DFT results

rev-vdW-DF2//r2SCAN+rVV10 gives the etch step (*Ge)3GeCl + Cl2(g) → (*Ge)2GeCl2 + *GeCl (Cl2 breaking the Ge-Ge back bond) on Ge(111) capped by a monolayer of Cl, one on each topmost Ge (1.25 nm² cell) (remark: not checked against measurements; a ligand bridges two atoms, which the equation doesn't show; other bonds change too) a reaction energy referenced to the separated reactants of 0.73 eV.

RPBE//r2SCAN+rVV10 gives the etch step *HfF4 + HCl(g) → *HfF4-Cl + H (on 1 O) (HCl splitting its H-Cl bond) on F-covered amorphous HfO2 (6.7 F atoms/nm²) (at a site where one Hf atom starts bonded to O at 1.96, O at 2.03, O at 2.03, F at 2.16, F at 2.18, F at 2.25, F at 2.43 Å, 1.19 nm² cell) (remark: not checked against measurements; one patch of a glass that a learned potential made; one site of one small amorphous model; other bonds change too; the product isn't quite the equation's; the surface is metastable, as it has a lower form) a reaction energy referenced to the separated reactants of -0.50 eV.

PBE0-D3(BJ) on r2SCAN+rVV10 geometries predicts that the reaction Si-N + NH3 → Si-NH2 + H-N of one molecule with one Si-N bond in amorphous phase of Si2N2O (at one 1.72 Å bond picked as typical, with the attacked Si bonded to 4 N, and the leaving N to 3 Si at angles of 118° and 128° to the bond) (remark: the same calculation in r2SCAN+rVV10 missed its lab check on reaction energies; a learned potential made the glass; other bonds change too; the attacked bond doesn't fully break) has a net reaction energy E_rxn (reference: molecule in vacuum and empty glass matrix, negative values favorable) of 1.16 eV.

rev-vdW-DF2 predicts that the reaction Ti(N(CH3)2)Cl* → TiCl* + N(CH3)2* on Al-terminated Al3Ti(110) (remark: this method puts whole depositions too far uphill; the program warned about an electronic state) has a reaction energy with each species adsorbed separately of 0.43 eV.

rev-vdW-DF2 gives (CH3)3CNH2* → (CH3)3CNH* + H* on N/Ti-terminated TiN(100) (remark: not checked against measurements) a reaction energy with each species adsorbed separately of 0.73 eV.

RPBE//rev-vdW-DF2 predicts that AlClF* → AlF* + Cl* on Al/Ni-terminated NiAl(110) (remark: this method puts whole depositions too far uphill) has a reaction energy with each species adsorbed separately of 0.68 eV.

RPBE//rev-vdW-DF2 gives TiF2* → TiF* + F* on the Si/Ti-terminated C54-TiSi2(131) surface (lattice parameters a < b < c) (remark: this method puts whole depositions too far uphill) a reaction energy with each species adsorbed separately of 0.85 eV.

ωB97M-V//r2SCAN+rVV10 gives the reaction OH* + BuSH → SBu* + H2O (BuSH = butanethiol) on amorphous TiO2 with 4.1 OH/nm² (1.46 nm² cell) (remark: not checked against measurements; one patch of a glass that a learned potential made) a final-state energy with products adsorbed, relative to reactants at infinite separation of -0.66 eV, a ΔE_rxn (separated reactants → separated products) of -0.01 eV and a by-product desorption energy of 0.65 eV.

RPBE//rev-vdW-DF2 gives the surface reaction Al(N(CH3)2)Cl2(ads) → AlCl2(ads) + N(CH3)2(ads) on CoAl(110), Al/Co-terminated (remark: this method puts whole depositions too far uphill) a reaction energy with each species adsorbed separately of 0.28 eV.

rev-vdW-DF2//r2SCAN+rVV10 predicts that the etch step *WO + *O → WO2(g) (the W is an adatom, and takes O from the terrace) on (110) surface of tungsten carrying 0.9 O per nm² on the terrace (1.13 nm² cell) (remark: not checked against measurements) has an energy of reaction with the products at infinite separation of 5.94 eV, a ΔEr for forming the adsorbed products, before they desorb of -0.02 eV, an E_des of the gaseous product of 5.96 eV, a reaction energy to the adsorbed product in its lowest form found of -0.45 eV and a desorption energy of the gas-phase product from its most stable adsorbed configuration found of 6.39 eV.

r2SCAN+rVV10 gives the reaction RuCp2 → C10H9Ru* + H* (dissociative adsorption) on Pt(111), with a quarter layer of O in fcc hollows (2×2) (1.07 nm² cell) (remark: not checked against measurements; its electronic state is in doubt) an energy of reaction, from isolated reactants to product of -1.22 eV and a reaction energy relative to the separated reactants, product at the best site found of -1.65 eV.

RPBE//rev-vdW-DF2 predicts that the dissociation of adsorbed SiClCH3 into adsorbed CH3 and SiCl on Si-terminated ZrSi2(021) (lattice parameters c < a < b) (remark: not checked against measurements) has a reaction energy with each species adsorbed separately of -0.49 eV.